Computed values

When BaPdPtSb2 [P4/nmm] (elements: Pd and Pt) is calculated with r²SCAN, the energy cost of the most favourable interchange of one palladium atom and one platinum atom is 0.20 eV. We ran HSE06 on β-Ca3N2 and found that its calculated direct band gap is 1.84 eV, its density is 2.72 g/cm3 and its E_compound − E_competing phases is 18 meV/atom. Experimentally, Ca3N2 (hexagonal) has a density of 2.63 g/cm³ (290 K). Experimentally, Ca3N2 (α, anti-bixbyite, Ia-3) has a band gap of 1.55 eV. We ran r²SCAN, for the best-conducting or the mean polarisation on monoclinic OY4Zn2 [C2/m, #12] (remark: above a zero of ε1 at 0.93 eV that is too damped to count) and found that its energy of the first plasmon for the polarisation of highest conductivity or averaged over polarisations is 13.17 eV. We ran r²SCAN+U, with HSE06's ε∞ on double perovskite Ba2MnO6W and found that its highest Γ-point phonon frequency including LO–TO splitting is 815 cm-1 and its maximum principal refractive index n_max is 2.09. We ran derived from AMSET without the carriers' screening of phonons (r²SCAN's bands fitted to HSE06's, with spin-orbit coupling), and from the phonons' Boltzmann equation (r²SCAN+rVV10) on rhombohedral ordered MgSe0.5S0.5 [R-3m, #166] (temperature: 600, bands: hse06, carriers: electrons, doping: 19) and found that its ZT_max (n-type, T = 600 K, κph scaled from 300 K) is 0.135. We ran r²SCAN+rVV10 on monoclinic AsCd2P3Sn2 [C2, #5] and found that its calculated direct band gap is 0.60 eV. We ran r²SCAN on orthorhombic Ga2GePr2 [Cmcm, #63] (remark: 4f moments left out; the magnetic order is undecided) and found that its net spin moment is 0.00 μB/atom. When a (10-12)-oriented trigonal CoCuSc2Sn2 surface [P3m1, #156] (non-spin-polarized) is calculated with PBEsol, the surface formation energy is 1.26 J/m². We ran r²SCAN on MgFeTi4O10 [Amm2] and found that its density is 3.93 g/cm3, its E_compound − E_competing phases is 9 meV/atom and its energy of cohesion is 6.40 eV atom⁻¹. Experimentally, Mg0.5Fe0.5Ti2O5 (alloy, pseudobrookite, Cmcm) has a density of 3.904 g/cm³ (X-ray). We ran r²SCAN+rVV10 on a (110)-oriented orthorhombic Cu3GaTe4 surface [Pmn21, #31] and found that its vacuum work function is 5.35 eV. We ran r²SCAN on orthorhombic Ca6InRh2 [Immm, #71] and found that its enthalpy of formation is -0.39 eV atom⁻¹. When FeB2 [Pnma] is calculated with phonons at Γ and the response to a field (r²SCAN), the ε_static as supplied to AMSET is 51.3 and the effective polar optical phonon energy is 76 meV. When rhombohedral ordered Hg0.2Cd0.8S [R3m, #160] is calculated with r²SCAN, the density is 5.28 g/cm3, the E_compound − E_competing phases is 10 meV/atom and the energy of cohesion is 2.64 eV atom⁻¹. Measurements on Hg0.2Cd0.8S (phase not stated) find a density of 5.492 g/cm³ (orthorhombic, calculated from X-ray cell). We ran HSEsol on monoclinic Ca2Cd2Se3Te [C2, #5] and found that its V/N is 32.7 A^3/atom. We ran r²SCAN on orthorhombic BiInTe [Pnma, #62] and found that its density is 6.90 g/cm3, its E_compound − E_competing phases is -7 meV/atom and its energy of cohesion is 2.64 eV atom⁻¹. When monoclinic B3V [C2/m, #12] is calculated with r²SCAN, the net spin moment is 0.00 μB/atom. We ran a photodiode's simulation (drift-diffusion, with HSE06's gap and AMSET on r²SCAN's bands) on orthorhombic S3Sm2 [Pnma, #62] and found that its photodiode 3 dB bandwidth is 3.70 GHz, its efficiency-bandwidth product is 3.70 GHz, its photocurrent density at saturation is 318.5 A/cm² and its QE at 355 nm is 100 %. We ran r²SCAN+U on tetragonal F6Mg2V [P42/mnm, #136] (remark: the magnetic order is undecided) and found that its net spin moment is 0.33 μB/atom. When Fe5Co [Cmmm] is calculated with phonons alone in PBEsol, with the spins held in order, at 300 K, the electron MFP for e-ph scattering ℓe-ph(300 K) is 13.5 nm and the intrinsic (phonon-limited) resistivity ρ at room temperature is 8.12 micro-ohm cm. When cubic Cd2HPd6 [Fm-3m, #225] is calculated with r²SCAN, the bulk modulus B is 154 GPa. When a (10-11)-oriented trigonal Al3Cl12Ho surface [P3112, #151] is calculated with r²SCAN+rVV10, the surface formation energy is 0.16 J/m². We ran r²SCAN on hexagonal AcPt3 [P63/mmc, #194] and found that its bulk modulus B is 160 GPa. When cubic Cr4InNiSe8 [F-43m, #216] is calculated with r²SCAN, the phonon mean free path at 50% cumulative lattice thermal conductivity at room temperature (BTE, r2SCAN) is 94.9 nm, the 4ph scattering rate Γ_4ph normalised by the total rate for heat-carrying modes at room temperature (BTE with r2SCAN force constants) is 7.6 % and the r2SCAN gain in phonon thermal conductivity at room temperature with all elements monoisotopic is 2.2 %. When tetragonal OSr2Te [P4/nmm, #129] is calculated with r²SCAN, the V/N is 31.3 A^3/atom.